crystal; space group; method; result
ordered Ga₀.₅Al₀.₅; Cmc2₁, #36; phonons alone in r2SCAN, at 300 K; mean free path of electrons at 300 K in r2SCAN 17.3 nm
MoAlB₃; Cmcm, #63; r²SCAN; volume 9.1 Å³/atom